* FeCo<sub>5</sub>Al<sub>6</sub>As<sub>2</sub> in Cm: r2SCAN meta-GGA bulk elastic modulus 109 GPa
* gallium orthophosphate in Cmmm: r2SCAN meta-GGA mass per unit volume 5.31 g cm⁻³, formation energy with respect to competing phases 349 meV atom⁻¹, atomization energy per atom 4.89 eV/atom [observed: GaPO4 (P3121): density 3570 kg/m³]
* Zr<sub>3</sub>Be<sub>3</sub>Si<sub>2</sub>B in P-62m: a learned potential, harmonic, on a structure that the potential relaxed and DFT didn't minimum optical mode frequency at Γ from a machine-learning force field (MLFF, imaginary modes negative) 173 cm^-1, highest Γ-point phonon frequency without LO-TO splitting (machine-learning potential) 719 cm^-1, phonon ω<sub>min</sub> over cell-doubling q (ML potential, < 0 if imaginary) 134 cm^-1, most negative phonon frequency (MLIP, 0 if no imaginary modes) 0 cm^-1, maximum phonon frequency (machine-learning potential) 719 cm^-1, average vibrational frequency calculated with a machine-learned force field 378 cm^-1
* GeWTe<sub>3</sub> in P1: r2SCAN+rVV10 magnetization M 0.0 μ_B/atom
* KBaMnFeVO<sub>5</sub>(PO<sub>4</sub>) in C2/m: r2SCAN+U heat of formation -2.5 eV/atom
* HfPdGe in Pnma: r2SCAN meta-GGA heat of formation -0.9 eV/atom
* KSr<sub>3</sub>RuO<sub>6</sub> in R-3c, double counting: following, bands: pbesol, kelvin: 600: PBEsol+DMFT at 600 K, paramagnetic DMFT band gap in the paramagnetic phase 1.2 eV, maximum persistent local moment μ<sub>loc</sub> (one Cartesian component, paramagnetic DMFT) 2.39 μB, max. local √⟨m_z²⟩ (DMFT) 2.70 μB
* NiFe3O5F in C2: r2SCAN+U bulk elastic modulus 194 GPa